1. trigonal Ta2FeBa3O9 [P-3m1]: CHGNet 0.3.0 (machine-learned potential) bulk modulus B_0 130 GPa
2. monoclinic V4NbZr [Cm]: PET-OMAD-S (machine-learned potential) bulk modulus B_0 144 GPa